Computed values

Q: What does r²SCAN give for LaW₂N₃ (I4/mmm)?
A: The volume is 14 Å³ per atom.